amorphous gallium zinc oxide with an atomic Ga:Zn ratio of 1:1, Zn atom (bonded to 4 O; 3.82 Å from the defect) at an O vacancy with one H 2.2 Å away (charge -1; as H on metal; the missing O was bonded to 1 Ga and 3 Zn; the metals nearest to the vacant site are Zn at 1.5 Å, Zn at 1.9 Å, Zn at 2.1 Å, Ga at 2.3 Å and Ga at 3.4 Å)
functional: r²SCAN
remark: not checked against measurements; a learned potential made the glass; the structure isn't a minimum in HSE06; metals trap two of the electrons; without the cell's charged background, about 0.2 eV higher per unit of positive charge; with the core hole its sign may differ
initial-state ΔBE(Zn 1s) vs. the Zn mean in the defect-free film: -0.40 eV
change in the atom's initial-state Zn 1s binding energy on introducing the defect: -0.29 eV

InGaZnO₄ (amorphous, low density, 5.53 g/cm³), Zn atom (bonded to 4 O; to 5 O without the defect; 3.52 Å from the defect) at two interstitial H from a split H2 (charge 0; as one H on metal and a hydroxyl; the metals nearest to either H are Zn at 1.7 Å, Zn at 1.7 Å, Zn at 2.3 Å, Ga at 2.4 Å and Ga at 2.6 Å)
functional: r²SCAN
remark: not checked against measurements; a learned potential made the glass; with the core hole its sign may differ
initial-state ΔBE(Zn 1s) vs. the Zn mean in the defect-free film: 0.06 eV
change in the atom's initial-state Zn 1s binding energy on introducing the defect: 0.06 eV